Computed values

| Compound | Case | Functional | Quadrupole coupling eQVzz/h of ⁶⁹Ga [MHz] | Net spin on the atom (in its Voronoi cell) [electrons] |
|---|---|---|---|---|
| GaN | Fe<sub>Ga</sub>–Cd<sub>Ga</sub>, charge 0, spin 2, about C1 symmetry, nucleus: Ga with 4 N at 1.93 to 1.95 Å, 3.23 Å from the atom with the most spin | PBEsol on HSE06 geometries | 9.93 | 0.019 |